First-principles data

Task: estimate the r2SCAN meta-GGA result for ZnCd6 in R-3.
Answer: B_0 44 GPa